Simulation summary

Calculations on the reaction Al(N(CH3)2)2Cl* → Al(N(CH3)2)Cl* + N(CH3)2* on Al/Cu-terminated η2-CuAl(001) (axes b < c < a) with harmonic transition-state theory on rev-vdW-DF2 (remark: this method missed its lab check on barriers; the barrier may be too low, as DFT didn't follow the whole path) yield a log10(k$_{f}$/s⁻¹) at 200 °C of 2.6, a log10(k$_{f}$/s⁻¹) at 300 °C of 4.5, a log10(k$_{f}$/s⁻¹) at 400 °C of 5.9, a log10 of the site-normalized backward rate constant in s⁻¹ at unit coverages, 300 °C of 6.8 and a log10 of the reactive sticking coefficient at 300 °C of 0.0.

Calculations on a Zn atom (bonded to 5 O; 3.41 Å from the defect) at an O vacancy (charge +2; the missing O was bonded to 1 In, 1 Ga and 2 Zn; nearest metals Zn at 2.1 Å, Zn at 2.3 Å, In at 2.4 Å, Ga at 2.4 Å and Zn at 3.3 Å) in a-InGaZnO (In:Ga:Zn = 2:1:3) with HSE06 on r²SCAN geometries (remark: such values missed their lab check; a learned potential made the glass) yield a QCC C_Q for Zn-67 of 26.0 MHz.

With HSE, we obtain for the Ga$_{Zr}$-F$_{O}$ associate in monoclinic zirconium(IV) oxide (P2$_{1}$/c) (charge +1, spin 1/2, on the O site with 3 Zr at a mean 2.09 Å, about C1 symmetry, nucleus: Zr with 7 O at 2.04 to 2.33 Å, 2.33 Å from the atom with the most spin) (remark: a lower, rearranged state exists; the isotropic part lacks core polarization) a Zr-91 spin-dipolar hyperfine constant A$_{dip}$ (A∥ = A$_{iso}$ + 2A_dip) of 0.39 MHz.

Calculations on one Ne atom in MgSiO$_{3}$ in the amorphous state (at one cell's bottleneck, in a ring of 3 Mg, 3 Si and 6 O atoms, centred 1.63 Å from the nearest atom of the undisturbed glass, closest contact Ne to O 2.33 Å) with rev-vdW-DF2 on r²SCAN+rVV10 geometries (remark: not checked against measurements; a learned potential made the glass; bonds of the glass change) yield an activation energy for permeation, from the gas phase to the top of the easiest path through the glass of 1.89 eV and a diffusion barrier (highest point on the lowest-barrier path through the glass, relative to the lowest-energy site) of 1.64 eV.

With ωB97X-D3(BJ), we obtain for the product complex of the gas-phase ligand metathesis SnCl$_{4}$ + Al(N(CH$_{3}$)$_{2}$)3 → Sn(N(CH$_{3}$)$_{2}$)Cl$_{3}$ + Al(N(CH$_{3}$)$_{2}$)2Cl (multiplicity = 1) a Sn-Cl bond length (bond that breaks during the reaction) of 4.11 Å, a MBO of the Sn–Cl bond that breaks in the reaction of 0.00, an Al-N bond length (bond that breaks during the reaction) of 1.94 Å, a MBO of the Al–N bond that breaks in the reaction of 0.67, a Sn–N distance (bond formed in the reaction) of 2.18 Å and a Mayer bond order of the Sn–N bond formed in the reaction of 0.58.

With r²SCAN ΔSCF, we obtain for C on O's site next to Ti on Ga's site in β-Ga2O3 (C2/m) (charge +1, on the O site with 3 Ga at 1.84 to 1.94 Å and the Ga site with 6 O at 1.94 to 2.07 Å, atom: C with 1 O at 1.56 Å, 2 Ga at 1.96 to 1.97 Å and 1 Ti at 2.04 Å, part of the defect) (remark: such values missed their lab check; less sure, as charge may have moved towards the hole) a C 1s core-level binding energy shift relative to interstitial C in charge state +4 of -8.03 eV and a final-state contribution to the C 1s core-level shift relative to interstitial C in charge state +4 of -1.04 eV.

Calculations on AlEt3 adsorbed on Ge(100)-(2×1), with one OH and one H on each dimer, and every OH on the same side of the row (adsorbed as the whole molecule, 0.78 per square nanometre) with RPBE-D3//r²SCAN+rVV10 (remark: not checked against measurements; counts from the monomer, though the vapour can be largely dimers; at best metastable, as a reacted form is lower in r2SCAN+rVV10) yield an adsorption energy (negative if bound) of -1.35 eV.

Calculations on Ge–Si bond cleavage in GeH$_{2}$(OH)-SiH$_{3}$ (SiGe cluster model) by OH⁻ and N(CH$_{3}$)$_{4}$⁺ in aqueous solution (explicit solvation by 3 extra waters, 1 molar etchant in preassociated form, associative channel) with ωB97M-V/SMD//B3LYP-D4 (remark: this method missed its lab check; ωB97M-V's barriers for Ge and SiGe are far above those from measured etch rates) yield a gas-phase electronic contribution to the activation free energy at 25 °C of -56.3 kJ mol⁻¹, a continuum solvation contribution to the Gibbs energy of activation at 25 °C of 74.7 kJ mol⁻¹, a vibrational zero-point term in the activation Gibbs energy at T = 25 °C of 10.8 kJ mol⁻¹, a thermal contribution to the activation enthalpy (excluding zero-point energy) at 25 °C of -0.5 kJ mol⁻¹ and a ΔG‡ − ΔH‡ at 25 °C (entropic term, −TΔS‡) of 54.2 kJ mol⁻¹.

With HISS, we obtain for B on Si's site next to interstitial Fe in diamond cubic Si (Fd-3m) (net spin 4 μB at charge +1 and 3 μB at charge 0) (remark: this method missed its lab check) a donor level (+1/0) above E$_{v}$ of 0.21 eV and a donor ionization energy (+1/0) of 1.21 eV.

Calculations on the recoil ejection of AlF from the surface of fluorinated α-Al2O3(0001), with 15.3 bridging F per nm², then modified (O replaced by 2 F: 0.7 per nm²) (outward-normal kick to the whole AlF group incl. shared ligands, 2 Al-O, 3 Al-F and 1 F-Al bonds to the surface, Al 3.50 Å below the highest atom, 1.37 nm² cell, 0 K) with PBEsol on r²SCAN geometries (remark: not checked against measurements) yield an energy to remove a neutral AlF fragment to infinity without any relaxation of 13.69 eV.

With r²SCAN, we obtain for the interstitial-substitutional O-P pair (P on the Ru site) in elemental ruthenium (P6$_{3}$/mmc) (periodic simulation cell of 96 sites) (remark: not checked against measurements) an E$_{b}$ of the most stable configuration found (E$_{b}$ > 0 for attraction) of 1.391 eV.

Calculations on the ligand-exchange pathway from RhCl(PF3)2 + Al(C2H5)3 to Rh(C2H5)(PF3)2 + Al(C2H5)2Cl in the gas phase with ωB97X-D3(BJ) yield a ΔS of reaction at 1 bar and 298 K of -11.7 J/(mol K) and a reaction zero-point energy change ΔE$_{ZPE}$ of 0.4 kJ mol⁻¹.

Calculations on a Ge$_{i}$ center in ditantalum carbide (P$\bar{3}$m1) with RPBE on r²SCAN geometries (remark: not checked against measurements; it pushes an atom of C off its site) yield a heat of solution of Ge from bulk germanium of 4.80 eV.

Calculations on a surface O atom (bonded to Mo of the adsorbate; accepting an H bond from O; 0.9 Å above the adsorbate-free surface's top heavy atom) beside the adsorbed product of the step O-MoCl4* + H2O → O-MoCl3(OH)* + HCl (earlier: MoCl5 binds at O-H and loses Cl as HCl) on hydroxylated m-HfO$_{2}$($\bar{1}$11) with terminal and bridging OH coverages of 2.3 and 2.3 nm⁻² (θ = 0.76 nm⁻²) with r²SCAN on r²SCAN+rVV10 geometries (remark: the product may have lower forms) yield a Q$_{Bader}$ of O (ground state) of -0.82 e and a final-state Bader charge of O, including the core-hole charge of -0.56 e.

Calculations on Ir in place of one Rh atom 4.3 Å below the Rh(111) surface with rev-vdW-DF2 (remark: this method missed its lab check on pure metals) yield an E$_{sub}$ (Ir replacing Rh, solid Ir and Rh as references) of -0.08 eV.

Calculations on the C_i-H_i defect pair in molybdenum (Im$\bar{3}$m) (supercell of 108 sites, pair distance 3.06 Å, 1 shared host neighbour, C with 6 and H with 4 neighbouring Mo) with PBEsol on rescaled r²SCAN geometries (remark: not checked against measurements; the interaction reaches far, so further shells and periodic images may matter) yield a binding energy E$_{b}$ (positive values indicate an attractive interaction) of -0.060 eV.

With LAK on r²SCAN geometries, we obtain for a Ga atom (neighbours O at 1.86, 1.93 and 1.99 Å; nearest metal Ga at 2.94 Å; 3.07 Å from the defect) with the most spin in its sphere at an O vacancy holding one H (charge 0; as H on metal; the missing O was bonded to 2 Ga and 1 Zn; nearest metals Ga at 1.6 Å, Zn at 2.1 Å, Ga at 2.8 Å, Ga at 3.1 Å and Ga at 3.2 Å) in amorphous Ga-Zn oxide (Ga:Zn = 5:1) (remark: a learned potential made the glass; this form is never the stable one in HSE06) a s-orbital spin population in the atom's PAW sphere of 0.201 electrons, an on-site p spin magnetisation within the PAW radius of 0.097 electrons and a n$_{d}$↑ − n$_{d}$↓ in the atom's PAW sphere of 0.004 electrons.

Calculations on a Cl atom (bonded to Ta; Cl-Ta 2.34 Å; one of 4 alike) of intact adsorbed TaCl5 on Si0.5Ge0.5(100)-(2×1), with one H on each dimer atom (coverage 0.82 per nm²) with r²SCAN ΔSCF on r²SCAN+rVV10 geometries (remark: its lab check passed, but had no case like this; one random arrangement of the alloy) yield a Cl 2p3/2 BE (vs. E$_{vac}$ of the adsorbate-free surface, one-point calibration to experiment) of 203.64 eV.

With ωB97M-V/SMD//B3LYP-D4, we obtain for the breaking of the Si-N bond of the SiN_x model cluster Si(NH$_{2}$)(OH)$_{2}$-NHSiH$_{3}$ by the H$_{3}$PO$_{4}$/H$_{3}$O⁺ pair in water (explicit solvation by 3 extra waters, 1 molar etchant in preassociated form, associative channel) (remark: this method missed its lab check) a Gibbs free energy of the product complex relative to the separated reactants at 25 °C of -65.5 kJ mol⁻¹.

Calculations on an In atom (with a share of the trapped electrons; neighbours O at 2.18, 2.19, 2.20 and 2.46 Å; nearest metal Zn at 2.54 Å; 3.93 Å from the defect) at interstitial H (charge -1; as a hydroxyl; nearest metals Zn at 2.3 Å, Zn at 2.5 Å, In at 2.6 Å, In at 2.6 Å and In at 2.8 Å) in In-Zn-O in the amorphous phase (In:Zn at. ratio 1:2) with r²SCAN ΔSCF (remark: not checked against measurements; a learned potential made the glass; it may ionize in a larger cell; metals trap two of the electrons, and in HSE06 such forms are almost never as stable as charge +1; includes a lasting rearrangement of the glass; without the cell's charged background, about 0.2 eV higher per unit of positive charge) yield an In 3d XPS binding energy shift vs. the mean over In atoms in the defect-free film of -0.72 eV.

With HSE, we obtain for the Sc$_{Al}$-Ge$_{Al}$ associate in aluminium nitride (charge 0, spin 1/2, about C1 symmetry, nucleus: Ge with 4 N at 1.89 to 1.97 Å, part of the defect and with the most spin) (remark: this charge is never the stable one) a ⁷³Ge quadrupolar coupling constant of -16.6 MHz, a nuclear quadrupole coupling asymmetry η of 0.61, a Voronoi spin population of the atom of 0.239 electrons, a s-orbital spin population in the atom's PAW sphere of 0.041 electrons, a spin-up minus spin-down p occupation in the atom's PAW sphere of 0.058 electrons and an atomic d spin population ρ$_{d}$ (PAW sphere) of 0.025 electrons.

Calculations on the Mn$_{Ga}$-Ca$_{Ga}$ associate in gallium mononitride (μ$_{tot}$(q = +1) = 2 μB, μ$_{tot}$(q = 0) = 3 μB) with HISS yield an offset ΔQ of the potential energy curve minima for charge states +1 and 0 of 1.40 amu^½ Å and a maximum displacement of any atom between the q = +1 and q = 0 geometries of 0.13 Å.

With HSE, we obtain for chlorine interstitial defect in a-Ga-Zn-O, Ga/Zn = 1/5 (at a site where it rests at charge -1 as a chloride ion, with Cl bonded to Zn at 2.33 Å, Zn at 2.54 Å, Zn at 2.66 Å, Zn at 2.82 Å, Fermi level at the conduction band minimum, against ½Cl2) (remark: a learned potential made the glass; not checked against measurements; one site in one model; includes a lasting rearrangement of the glass) a formation energy in charge state -1 of -1.18 eV.

Calculations on the O–O interstitial–interstitial complex in wolfram (Im$\bar{3}$m) (pair at 2.11 Å in a cell of 108 lattice sites, bridged by 2 host atoms, 4 W in the first shell of each O) with r²SCAN yield a change in relaxation volume upon pair formation of -0.7 Å3, a greatest distance moved by a host atom of 0.24 Å, a Bader charge on O of -1.24 e and a closest O-W contact of 1.94 Å.